Calculated properties

According to PET-MAD-S 1.6 (machine-learned potential), LaPd2Au4 (I4/mmm) has a ΔEf of -0.53 eV per atom.

According to LAK, Ag3SbO4 (No. 218) has a density of states N(E) averaged over approximately EF ± 0.4 eV of 0.368 states/eV per atom.

At the r2SCAN meta-GGA level, L12 CrPt3 (ε_biax = +2.25% in the (110) plane, all other strains zero) shows a minimum optical phonon frequency ω_min at the Γ point (imaginary modes negative) of 104.0 cm^-1.

According to PBEsol+SOC, Si4GeSn3 (No. 215) has a density of states N(E) averaged over approximately EF ± 0.2 eV of 0.025 states/eV per atom.

According to GGA-PBEsol, PbPtS3Se (C2/m) has a ΔEf of -0.24 eV per atom.

According to GGA-PBEsol, Cu5Si (No. 155) has a theoretical bandgap of 0.00 eV.

According to GW (G0W0 from r2SCAN), K2CuIrH6 (No. 164) (+1% equibiaxial strain in (0001)) has a theoretical minimum direct energy gap of 3.298 eV.

At the DFT-LDA level, CdB (No. 166) shows a density of states N(E) averaged over approximately EF ± 0.2 eV of 0.259 states/eV per atom and a mean magnitude of the group velocity on the Fermi surface of 9.584 10⁵ m/s.

According to MACE-MPA-0 (machine-learned potential), YAgNi (No. 74) has a volume per atom of 18.6 A^3/atom.

At the AM05 level, CsNa2Bi (No. 225) (remark: without LO-TO splitting) shows a highest optical phonon frequency at Γ of 121 cm^-1.

According to SevenNet-0 (machine-learned potential), YRhF6 (No. 148) has an isotropic shear modulus μ (Hill approximation) of 18.71 GPa, a modulus of elasticity (Hill average) of 44.07 GPa, a C11 of 39.84 GPa, a C12 of 1.38 GPa, a C13 of 21.16 GPa and a C33 of 57.65 GPa.

At the HSE06 hybrid DFT level, ZnPbP2 (No. 122) shows a volume per atom of 23.9 A^3/atom.

According to HSE06 hybrid DFT, Ga2BAs3 (No. 119) (ε_biax = +3% in the (001) plane, all other strains zero) has a theoretical bandgap of 1.16 eV.

According to HISS, Fr2CuAgSO3 (No. 8) (remark: doubtful: the cell and its end members may not have kept one structure) has a Fr2CuAgO4–Fr2CuAgS4 mixing energy (Amm2 endmembers as reference) of 57.16 meV per atom.

According to GGA-PBEsol, MgHg2Zn3Te6 (No. 156) (-3.6% axial strain in the [0001] direction) has a theoretical minimum direct energy gap of 0.411 eV.

According to PET-OMat-S (machine-learned potential), BiCuO4 (No. 65) (-0.5% equibiaxial strain in (001)) has a strain-induced change in total energy of 0.391 meV per atom and an average in-plane stress (tensile positive) of -1.000 GPa.